Ni9Pt2Pd (P4/mmm, no. 123)
functional: GGA-PBEsol
density of states N(E) averaged over approximately EF ± 0.4 eV: 1.517 states/eV per atom
spin polarization around the Fermi energy: -62.60 %
maximum atom-resolved spin moment: 0.771 μB